First-principles data

HSE06 on r2SCAN geometries run on a-InGaZnO4 cooled at a rate of 3 × 10¹² K/s, H atom (of a hydroxyl; nearest O at 0.987 and 2.00 Å; its O has Zn at 2.01 Å (which has 4 O), In at 2.28 Å (6 O), In at 2.30 Å (5 O)) at interstitial H (charge +1; as a hydroxyl; nearest metals Zn at 2.4 Å, In at 2.6 Å, In at 2.7 Å, Zn at 2.9 Å and Zn at 3.0 Å) (remark: such values missed their lab check, which had only other elements; a learned potential made the glass) finished: C_Q(²H) = 0.236 MHz, electric field gradient asymmetry parameter = 0.04
DFT (r2SCAN) run on amorphous InGaZnO_x (In/Ga/Zn molar ratio 1/1/2), H atom (of a hydroxyl; nearest O at 0.979 and 1.78 Å; its O has Zn at 1.96 Å (which has 4 O), In at 2.13 Å (5 O)) at interstitial H (charge +1; as a hydroxyl; nearest metals Zn at 2.3 Å, In at 2.5 Å, Zn at 2.6 Å, In at 2.7 Å and Zn at 3.2 Å) (remark: such values missed their lab check, which had only other elements; a learned potential made the glass) finished: C_Q(²H) = 0.247 MHz, electric field gradient asymmetry parameter = 0.10
LAK on r2SCAN geometries run on amorphous In-Ga-Zn oxide (In:Ga:Zn = 1:3:2), H atom (of a hydroxyl; nearest O at 0.971 and 2.37 Å; its O has Ga at 1.94 Å (which has 5 O), Ga at 2.00 Å (5 O)) at an O vacancy holding two H (charge +2; as one H on metal and a hydroxyl; the missing O was bonded to 1 In, 1 Ga and 2 Zn; nearest metals Ga at 1.7 Å, Zn at 2.1 Å, Zn at 2.3 Å, In at 2.8 Å and Ga at 3.5 Å) (remark: such values missed their lab check, which had only other elements; a learned potential made the glass) finished: C_Q(²H) = 0.285 MHz, electric field gradient asymmetry parameter = 0.10
DFT (r2SCAN) run on amorphous InGaZnO_x (In/Ga/Zn molar ratio 2/3/1), H atom (neighbours Ga at 1.61 Å (which has 3 O), Ga at 1.87 Å (4 O); nearest O at 2.37 and 2.42 Å) at an O vacancy holding one H (charge +1; as H on metal; the missing O was bonded to 1 In, 2 Ga and 1 Zn; nearest metals Ga at 2.0 Å, Ga at 2.2 Å, Zn at 2.2 Å, In at 2.6 Å and Ga at 2.9 Å) (remark: such values missed their lab check, which had only other elements; a learned potential made the glass; includes a lasting rearrangement of the glass) finished: C_Q(²H) = 0.072 MHz, electric field gradient asymmetry parameter = 0.28